DFT results

rhombohedral Zn₁₇Ce₂ [R3̄m, rhombohedral] by MS-B86bl → calculated band gap 0.00 eV; vs experimental value: band gap 0 eV (a metal, no gap)
tetragonal GaPtZr₄ [I422, tetragonal] by DFT (r2SCAN) → volume 20.3 Å³/atom
trigonal In₂Sn₂Te₅ [P3̄m1, trigonal] by r2SCAN+rVV10 (remark: doubtful: two programs disagree under rev-vdW-DF2) → volume 31.7 Å³/atom
tetragonal SnIn₄Ni₃ [P4mm, tetragonal], uniaxial strain ε = +2.25% along [110] by DFT (r2SCAN) → lattice constant a 3.152 Å, lattice constant c 14.71 Å, density 8.569 g/cm³, mean distance to the nearest neighbour 2.751 Å, shortest distance from Sn to its first shell of neighbours 2.713 Å, longest distance from Sn to its first shell of neighbours 2.757 Å
rhombohedral Li₂RbAsCl₆ [R3̄, rhombohedral] by WC → calculated smallest direct gap 3.597 eV
tetragonal RhRuHf₄ [P4/mmm, tetragonal] by PET-OMat-S (machine-learned potential) (remark: without LO-TO splitting) → highest zone-center phonon frequency 174 cm-1
RhSnTe [P21/c] by DFT (r2SCAN) → lattice constant a 6.725 Å, lattice constant b 6.642 Å, lattice constant c 6.818 Å, density 8.541 g/cm³, mean distance to the nearest neighbour 2.635 Å, β of the conventional cell 116.9 °
monoclinic C₆H₁₆ClIN₂Zn [C2/c, monoclinic], under 1 GPa pressure by HSE06+D3(BJ) → calculated smallest direct gap 6.030 eV
tetragonal Al₄NiCoRu₂ [P4mm, tetragonal], lattice fixed to that of Ru₂PtNiAl₄ by PET-OMat-S (machine-learned potential) → shear modulus (Hill average) 81.28 GPa, Young's modulus (Hill average) 203.9 GPa, elastic constant C11 208.2 GPa, elastic constant C12 106.1 GPa, elastic constant C13 89.26 GPa, elastic constant C33 261.5 GPa
tetragonal InPt₂Ti₂Sb [I4̄2d, tetragonal] by DFT (PBEsol) → hole mass (harmonic mean over directions) 0.787 m_e
tetragonal GaAlAu₂Ti₂ [P4̄m2, tetragonal] by HSEsol+SOC → bulk modulus 145 GPa
rhombohedral MnAg₂TeO₆ [R3, rhombohedral] by LAK (remark: doubtful: it includes the strain energy of another functional's geometry) → formation energy -1.25 eV/atom
tetragonal Co₃Fe₂Mn₅ [P4/mmm, tetragonal], +2% (100) biaxial strain by SOGGA → net magnetic moment 1.80 μB/atom
LaAu2Li2 [I4/mmm] by DFT (PBEsol) → lowest optical phonon at the zone centre (negative if imaginary) 65.00 cm⁻¹
Al5P2AsSb2 [Imm2], at 3 GPa by hybrid DFT (HSE06) → volume 23.3 Å³/atom
hexagonal PdTiGe [P6̄m2, hexagonal] by DFT (r2SCAN) → formation energy -0.66 eV/atom
monoclinic InAg₂Cu₃ [C2, monoclinic] by DFT (r2SCAN) → formation energy 0.05 eV/atom
orthorhombic Al₃Co₄Ge [Pmmm, orthorhombic], uniaxial strain ε = -2% along [001] by DFT (r2SCAN) → density of states within about 0.2 eV of the Fermi level 0.390 states/eV per atom, spin polarisation near the Fermi level 58.80 %, largest spin moment on one atom 0.568 μB
RbFeO6I [P312], at 10 GPa by DFT (PBEsol) → volume 13.5 Å³/atom
NiCo2S4 [Fd-3m] by DFT-LDA → density of states within about 0.4 eV of the Fermi level 0.565 states/eV per atom
cubic AuMgSb [F4̄3m, cubic], +2% (001) biaxial strain by DFT (r2SCAN) → volume 22.9 Å³/atom
orthorhombic Ni₂PtCo₂Cu₃ [Fmmm, orthorhombic] by EAM (force field) → lowest optical phonon at the zone centre (negative if imaginary) 92.90 cm⁻¹
FeCo2Pd [P4/mmm], on the lattice of FeCo2Ni by vdW-DF-cx → net magnetic moment 1.47 μB/atom
monoclinic BiBaO₃ [C2/m, monoclinic], shear strain of +1.8% between the [010] and [100] directions by DFT (r2SCAN) → energy relative to the unstrained cell 0.587 meV/atom, shear stress 0.667 GPa
hexagonal Pd₃Np [P6₃/mmc, hexagonal] by optPBE-vdW → net magnetic moment 0.85 μB/atom
rhombohedral Ga₂Cu₃Pt₂ [R3m, rhombohedral], uniaxial strain ε = -1.5% along [0001] by DFT (r2SCAN) → volume 13.8 Å³/atom
C16H22O8 [P-1] by GAM (remark: doubtful) → hole mass (harmonic mean over directions) 2.993 m_e
CS2 [P42/mnm], at 2 GPa by HISS → mean electron effective mass 0.77 m_e
rhombohedral InBiSe₃ [R3m, rhombohedral] by SCAN+rVV10 → formation energy -0.45 eV/atom
trigonal Zn₄Pb₄Se₇Te [P3m1, trigonal], lattice fixed to that of Cd₄Zn₄Se₇Te by hybrid DFT (HSE06) → calculated band gap 0.56 eV
rhombohedral AsCl₃ [R3̄, rhombohedral], under 2 GPa pressure by rev-vdW-DF2 (remark: without LO-TO splitting) → highest zone-center phonon frequency 355 cm-1
Cd3Zn3SeTe5 [P3m1] by r2SCAN+rVV10 → hole mass (harmonic mean over directions) 0.279 m_e